Computed values

r2SCAN meta-GGA run on La2Ni5Pt5 (No. 47) finished: La 5d partial density of states at the Fermi level per eV per La atom = 0.25, La 4f partial density of states at the Fermi level per eV per La atom = 0.051, Ni 3d partial density of states at the Fermi level per eV per Ni atom = 0.82, Pt 5d partial density of states at the Fermi level per eV per Pt atom = 0.49
r2SCAN+rVV10 run on La8GeSe3S4 (No. 166) finished: La 5d partial density of states at the Fermi level per eV per La atom = 0.65, La 4f partial density of states at the Fermi level per eV per La atom = 0.15, Ge 4s partial density of states at the Fermi level per eV per Ge atom = 0.001, Ge 4p partial density of states at the Fermi level per eV per Ge atom = 0.18, Se 4p partial density of states at the Fermi level per eV per Se atom = 0.062, S 3p partial density of states at the Fermi level per eV per S atom = 0.049